DFT results

CuScO3 (Pnma) / r2SCAN+U+rVV10 / density 5.35 g/cc / energy relative to competing phases 89 meV per atom
C3ReTi2 (P63/mmc) / r²SCAN / net spin moment 0.00 Bohr magnetons per atom
Sn4P3 (tetratin triphosphide) (R-3m) / GGA-PBEsol / density 5.96 g/cc / energy relative to competing phases -19 meV per atom / density of states at the Fermi energy 0.27 per eV per atom [observed: density = 5.87 g/cm³ (As3Sn4 type, X-ray diffraction)]
LiRu7Rh4 (P3m1), spin-orbit: if heavy / r²SCAN / phonon-limited resistivity at 300 K along the most conductive direction (r2SCAN, with any spin-orbit correction) 9.29 μΩ·cm / resistivity anisotropy ρ_max/ρ_min (r2SCAN, with any spin-orbit correction) 8.88 / ρph(77 K) from Ziman's formula (r2SCAN, with any SOC correction) 1.55 μΩ·cm / relative increase in electron-phonon resistivity with temperature at 300 K in r²SCAN (spin-orbit correction included, if any) 0.377 % per K / τ_Drude (300 K, r2SCAN, SOC-corrected where applicable) 9.0 fs / plasma energy ħω_p calculated with r2SCAN, including any SOC shift 6.41 eV